Calculated properties

We ran DFT (PBEsol) on Sr2SnTe3 (#164) and found that its Debye temperature (elastic) is 206.1 K.
We ran SG4 on magnesium metagermanate (MgGeO3) (#62) (with the lattice vectors of MgSiO3) and found that its Debye temperature (elastic) is 851.5 K.
When AuAlSnSe4 (#82) is calculated with DFT (PBEsol), the Debye temperature (elastic) is 182.9 K.
We ran DFT (PBEsol) on BaNiPb2 (#63) and found that its Debye temperature (elastic) is 175.0 K.